{"formula": "heavily oxygen-doped BP (F-43m, 1.3×10²¹ dopant atoms/cm³ on 3.12% of the phosphorus sites)", "case": "ordered neutral dopants, r2SCAN lattice parameters of the pristine host, site symmetry 3m, spin-orbit coupling neglected", "xc": "TASK on r²SCAN geometries", "remark": "not checked against measurements", "O character of the CBM [%]": 1.4, "exchange splitting of the conduction band minimum (minority minus majority spin) [eV]": -0.099}